Calculated properties

GGA-PBE gives Hf4Ni4SiGe3 (P-43m, no. 215) a mean electron mass of 0.63 electron masses. rev-vdW-DF2 predicts that Se5S4 (P1, no. 1) has a mean electron mass of 0.22 electron masses. GGA-PBEsol gives BaSrHfTiO6 (Pmm2, no. 25) a mean electron mass of 0.63 electron masses. optB88-vdW predicts that W3MoS6Se2 (Cm, no. 8) has a mean electron mass of 0.59 electron masses. GGA-PBE gives the gallium scandium aluminum oxide Ga2ScAlO6 (R3, no. 146) a mean electron mass of 0.36 electron masses. r²SCAN+rVV10 predicts that InGaSSe (R3m) has a mean electron mass of 0.14 electron masses. GGA-PBEsol gives GeSb2S2Te2 (R3m, no. 160) a mean electron mass of 0.17 electron masses. DFT-LDA predicts that the indium gallium selenide InGaSe2 (R3m, no. 160) (remark: doubtful: the gap is so narrow that the bands may be inverted) has a mean electron mass of 0.06 electron masses. PBE+D3(BJ) predicts that BiSbSeTe2 (R3m, no. 160) (remark: doubtful: the gap is so narrow that the bands may be inverted) has a mean electron mass of 0.16 electron masses. PBE+D3(BJ) predicts that In2Ga2S3Te (Cm) has a mean electron mass of 0.15 electron masses. GGA-PBE gives W3MoS5Te3 (Pm, no. 6) (remark: doubtful) a mean electron mass of 0.73 electron masses. GGA-PBEsol gives the magnesium zinc selenide Mg3ZnSe4 (R-3m, no. 166) a mean electron mass of 0.26 electron masses. DFT-LDA gives the gallium aluminum antimonide GaAlSb2 (Cm, no. 8) a mean electron mass of 0.02 electron masses. rev-vdW-DF2 predicts that a free-standing 2D crystal of H4SnN2F2 (C2/m, no. 12) (2-layer-thick film) has a mean electron mass of 0.42 electron masses. r²SCAN+D3(BJ)-ATM predicts that In8TeSeS6 (Cm, no. 8) has a mean electron mass of 0.45 electron masses. GGA-PBE gives rhombohedral perovskite BiAlO3 a mean electron mass of 0.41 electron masses. SCAN gives Al6P2NAs3 (P31m, no. 157) (remark: doubtful) a mean electron mass of 0.20 electron masses. PBE+D3(BJ) predicts that WMoSe3Te (Pmn21, no. 31) (remark: doubtful) has a mean electron mass of 0.47 electron masses. GGA-PBEsol gives the cadmium zinc sulfide Cd4ZnS5 (Cm, no. 8) a mean electron mass of 0.12 electron masses. GGA-PBEsol predicts that Sc2InGaAl2N6 (C2) has a mean electron mass of 0.52 electron masses. DFT-LDA predicts that TiSnGe4Si2O16 (Pmm2, no. 25) has a mean electron mass of 1.21 electron masses. DFT-LDA predicts that a free-standing 2D crystal of WMoS3Se (Pm, no. 6) (1-layer-thick film) has a mean electron mass of 0.46 electron masses. GGA-PBEsol gives the scandium indium gallium oxide Sc2InGaO6 (R3, no. 146) a mean electron mass of 0.43 electron masses. GGA-PBE predicts that Sb2NbAsO10 (Amm2, no. 38) has a mean electron mass of 0.48 electron masses.